crystal, space group, method, result
Na4GaI2Cl3, "Cm, monoclinic", PET-MAD-S 1.6 (machine-learned potential), bulk modulus 20 GPa
CuRh3, "I4/mmm, tetragonal", r2SCAN+rVV10, calculated band gap 0.00 eV